Computed values

| formula | system | method | remark | result |
|---|---|---|---|---|
| amorphous AlF3 | reaction AlH* + 2 F* → Al vacancy + AlHF2(g) at a top Al atom (originally bonded to 5 F), 1.39 nm² cell | HSE06-D3(BJ)//r²SCAN+rVV10 | not checked against measurements; one site of one small amorphous model | desorption energy of the etch product 3.76 eV |
| aqueous-phase complexation reaction WO2(OH)2(H2O)2 + C6H6O3 ⇌ WO2(C6H5O3)(OH)(H2O) + 2 H2O | ligand, in any protonation state: maltolate | ωB97M-V/SMD//B3LYP-D4 with no outer waters | not checked against measurements, and ωB97M-V/SMD's mean absolute error on binding constants is 8.1 log units | log10 of the equilibrium constant at 25 °C 7.4; standard Gibbs energy of reaction at 25 °C -42.3 kJ/mol |
| gas-phase ion-pair dissociation e⁻ + SeOF3 → SeF3⁺ + O⁻ + e⁻ | - | PBE0-D3(BJ)//ωB97X-D3(BJ) | not checked against measurements | thermochemical threshold energy at 0 K 10.15 eV |
| am-InGaZnO4 with a surface OH concentration of 6.9 per nm² | surface Ga atom (bonded to 3 O, and to C of the adsorbate; 2.2 Å below the adsorbate-free surface's top heavy atom) beside intact adsorbed CO, adsorbed at an areal density of 0.86/nm² | HSE06 ΔSCF on r²SCAN+rVV10 geometries | its lab check passed, but had no case like this; one small patch, and a learned potential made the glass; the surface is metastable, as it has a lower form; its calibration, in a metal, may not carry over; at best metastable, as a reacted form is lower; a bond of the surface opens | core-level Ga 2p3/2 binding energy (from the vacuum level of the adsorbate-free surface, calibrated to one measured line) 1122.14 eV |
| Si (001) (2×1 phase, H-capped elsewhere) | gain peak (mostly the Si-H stretch of SiH bonded to B and two Si) in the infrared difference spectrum (after less before, reacting groups only, field normal to the surface, 20 cm-1 line width) of the step BH3(g) → BH2* + H* (at the two atoms of one dimer (bare Si and bare Ge)), lateral cell size 2.4 nm² | r²SCAN+rVV10 | the product may have lower forms | harmonic wavenumber 2111 cm-1 |
| methylated amorphous SiO2 (a model of SiOCH), with 2.8 Si-CH3 and 1.4 OH per nm², carrying the product of C-H* + RuO4 → C-(RuO4·H)* | reaction RuO2(OH)(μ-O)* + H2 → RuHO2(μ-O)* + H2O, cell footprint 1.45 nm², gas pressure set to 10 Pa | transition-state theory on optB88-vdW//r²SCAN+rVV10 | not checked against measurements; one patch of a glass that a learned potential made; the slab may have a lower form; with estimated vibrations | log10 of the rate constant of the reaction from the adsorbed state in s⁻¹ (250 °C) -2.5 |
| an adlayer of OH on Co/Si-terminated CoSi2(110) | 1.21 nm² cell | rev-vdW-DF2 | the surface itself rearranges; at best metastable in rev-vdW-DF2; may be far too high, as forms that rebuild the surface were set aside | work function (14.8 per nm²) 3.91 eV; mean Bader charge per adsorbate (14.8 per nm²) -0.77 e |
| β-Si3N4(0001) (NH2: 6.0 nm⁻², NH: 6.0 nm⁻²) | band of the antisymmetric Si-N stretch of NH bonded to two Si (mixed with the bend of NH bonded to two Si; one mode per cell) at the reacting site after the step N-H* + MoF6 → N-MoF5* + HF, lateral cell size 1.5 nm² | DFT (PBEsol) | the product may have lower forms | mean length of the stretching bonds 1.716 Å |
| the reaction NbCl4* → NbCl3* + Cl* on Si-terminated NbSi2(10-12) | - | r²SCAN+rVV10//rev-vdW-DF2 | this method puts whole depositions too far uphill; the surface itself rearranges | reaction energy (each species adsorbed separately) -0.98 eV |
| baddeleyite (ZrO2) | Mg–C complex (MgZr–CO), charge +2, on the O site with 3 Zr at 2.05 to 2.16 Å, atom: C with 2 O at 1.31 to 1.34 Å, 1 Mg at 2.35 Å and 2 Zr at 2.43 to 2.65 Å, part of the defect | r2SCAN meta-GGA | - | Bader charge of C (ground state) 1.06 e |
| thermal ALD of Mo on Mo(110) using MoO2Br2 followed by AlH3(N(CH3)3) | doses: 10 Pa for 2 s then 100 Pa for 10 s, with 5 s purges | a mean-field microkinetic model on r²SCAN+rVV10//rev-vdW-DF2 (worse than guessing on published processes) | this model missed its lab check; saturation is unsure, as dense layers rebuild the surface; the cycles deposit an excess of the co-reactant's metal, with solid Al2O3 favoured; the co-reactant alone keeps depositing its own metal | net Mo growth per cycle (200 °C) 0.00 atoms/nm²; net Mo growth per cycle (300 °C) 0.00 atoms/nm²; net Mo growth per cycle (400 °C) 0.00 atoms/nm² |
| bare (0001) face of ruthenium | reaction HfCp(OMe)3 → C8H13HfO3* + H* (by C-H scission; HfCp(OMe)3 = (cyclopentadienyl)trimethoxohafnium) at a full inhibitor layer of acetylacetone (enol) (bound by Hacac → C5H7O2* + ½ H2; 2.5 per nm²), lateral cell area: 1.57 nm² | r²SCAN+rVV10 | the inhibitors move aside, over an unknown barrier | reacting C-H distance at the transition state 1.50 Å; reacting H-Ru distance at the transition state 1.66 Å; reacting C-Ru distance at the transition state 2.13 Å |
| P21/c Hf0.5Zr0.5O2 with 3.12% of the cations replaced by Te | σ = 0, single SQS configuration, Zr16Hf15TeO64 | r2SCAN meta-GGA | not checked against measurements | mean optical permittivity 4.76 |
| amorphous gallium zinc oxide (1:2 Ga:Zn) with one O replaced by N | O site originally coordinated by four Zn atoms at 1.90, 1.92, 1.95 and 2.04 Å | r2SCAN meta-GGA | a learned potential made the glass; not checked against measurements, and a related check on crystals missed; one site in one model | transition level above valence band (+1/-1) 0.57 eV |
| 0.5 ML O/W(110) in the (2×1) phase with O in threefold hollows | reaction Hf(NMe2)4 → Hf(NMe2)3* + NMe2* (dissociative adsorption), 1.13 nm² slab cell | rev-vdW-DF2//r²SCAN+rVV10 | not checked against measurements | reaction energy (from the separated reactants to the product) -2.66 eV; reaction energy (from the separated reactants to the product, at the best site found) -3.05 eV |
| bare Cu(111) | N atom (bonded to 2 H and C, and to Cu of the surface) of intact adsorbed aniline, coverage 1.14 per nm² | PBEsol ΔSCF on r²SCAN+rVV10 geometries | its lab check passed, but had no case like this | core-level N 1s binding energy (from the Fermi level, calibrated to one measured line) 400.17 eV |
| adsorbed TaF5 on Si-terminated TaSi2(10-12) | - | detailed balance with unit sticking on r²SCAN+rVV10//rev-vdW-DF2 | the same calculation in rev-vdW-DF2 missed its lab check on binding energies | log10 of the desorption rate constant in s⁻¹ (200 °C) 7.0; log10 of the desorption rate constant in s⁻¹ (300 °C) 8.5; log10 of the desorption rate constant in s⁻¹ (400 °C) 9.5 |
| polar o-phase (Pca21) HfO2 (111) film with 8 layers of metal ions and vacuum on both sides | P ∥ c, OH⁻(ads) on the P+ face and H⁺(ads) on the P− face, 1 of each per 45 Å² cell | r²SCAN on r²SCAN+rVV10 geometries | not checked against measurements; sensitive to the arrangement of H | vacuum level at the polarization's positive face minus that at its negative face 0.70 eV |
| amorphous Al2O3 with 7.2 F per nm² | F atom (bonded to Xe, and to Al of the surface) of intact adsorbed XeF2, coverage 0.90 per nm² | r²SCAN ΔSCF on r²SCAN+rVV10 geometries | not checked against measurements; one small patch, and a learned potential made the glass; the surface is metastable, as it has a lower form; at best metastable, as a reacted form is lower | initial-state part of the F 1s shift (relative to F bonded to Xe in gaseous XeF2) 2.17 eV |
| ZnO | H–Cu complex (H_i–Cu_Zn), charge +1, spin 1/2, about Cs symmetry, nucleus: O with 4 Zn at 1.97 to 1.98 Å, 5.14 Å from the atom with the most spin | r²SCAN on HSE06 geometries | in a test radical the isotropic part was over 25% off the all-electron value | isotropic ¹⁷O hyperfine coupling a -2.37 MHz; axial ¹⁷O hyperfine coupling b (A∥ = a + 2b) -1.54 MHz |
| isolated neutral Be–V atom pair | lowest electronic state found, relative to the separated-atom limit | scalar-relativistic ωB97M-V | not checked against measurements | interaction energy (1.3 Å apart) 6.088 eV; interaction energy (1.4 Å apart) 4.370 eV; interaction energy (1.5 Å apart) 3.039 eV; interaction energy (1.6 Å apart) 1.933 eV; interaction energy (1.8 Å apart) 0.625 eV; interaction energy (2 Å apart) -0.205 eV |
| an O vacancy in a stack of orthorhombic Hf0.5Zr0.5O2 between W(001) electrodes with 6.0 more O per nm² | 3.9 Å from the electrode's outer plane at interface 2, in the orthorhombic Hf0.5Zr0.5O2, at a site bonded to 2 Hf + 1 Zr, 7.5×10¹³ per cm² | LAK | one site in one model; includes a wider rearrangement of the stack; not checked against measurements | formation energy at the electrode's Fermi level (against O2 molecules) 4.19 eV; scavenging energy to move this site's O into the electrode (negative if favourable) (between the electrode's inner atoms) 4.49 eV; energy to move this site's O to the nearer interface (negative if favourable) 1.29 eV |
| amorphous oxide of In and Zn in the atomic ratio 1:3 | O vacancy (charge +1; the missing O was bonded to 2 In and 2 Zn; nearest metals Zn at 1.8 Å, In at 2.1 Å, Zn at 2.2 Å, In at 2.9 Å and Zn at 3.0 Å) | HSE06 on r²SCAN geometries | not checked against measurements; a learned potential made the glass; it may ionize in a larger cell; this form is never the stable one in HSE06 | standard deviation of the whole ESR pattern from In, Ga and H hyperfine splittings 133.3 mT; standard deviation of the whole ESR pattern from In, Ga and H hyperfine splittings (without the nucleus that adds most) 9.3 mT; participation ratio of the spin (as a share of a cell of about 150 atoms) 0.069 |
| AlN (wurtzite), Sb content 16.7% of cation sites | σ = 0, single SQS configuration, Al40Sb8N48 | r²SCAN+rVV10 | - | mean Bader charge of Al 2.49 e; mean Bader charge of Sb 1.47 e; mean Bader charge of N -2.32 e |